La5Ge3 (space group P63/mcm) by HSEsol -> net moment 0.2 μB/atom
D03 Fe3Ga by revTPSS -> net moment 1.5 μB/atom
GdMnO3 (space group Pnma, orthorhombic) by revPBE -> net moment 0.6 μB/atom
EuBiW2O9 (space group Pnma, orthorhombic) by DFT (PBEsol) -> net moment 0.5 μB/atom
hexagonal Mn5Si3 by HSE06 hybrid DFT -> net moment 2.1 μB/atom
B2 TiNi by r2SCAN-L -> net moment 0.0 μB/atom
Tl2CeP2S7 (space group P2_1/c, monoclinic) by HSEsol -> net moment 0.1 μB/atom
calcite-type CoCO3 by revPBE (remark: in its own antiferromagnetic order) -> net moment 0.0 μB/atom